* a-InGaZnO4 cooled at a rate of 3 × 10¹² K/s, O atom (bonded to 1 In, 1 Ga and 1 Zn; 2.56 Å from the defect) at an O vacancy holding one H (charge -1; as H on metal; the missing O was bonded to 2 In, 1 Ga and 1 Zn; nearest metals Zn at 1.7 Å, Ga at 1.7 Å, In at 2.0 Å, In at 2.3 Å and Zn at 3.2 Å): DFT-r2SCAN (remark: not checked against measurements; a learned potential made the glass; it may ionize in a larger cell; metals trap two of the electrons, and in HSE06 such forms are almost never as stable as charge +1; without the cell's charged background, about 0.2 eV higher per unit of positive charge; with the core hole its sign may differ) O 1s XPS binding energy shift (initial-state approximation) referenced to the mean of all O sites in the defect-free film -0.49 eV, initial-state O 1s core-level shift (CLS) from the same atom's binding energy in the pristine structure -0.27 eV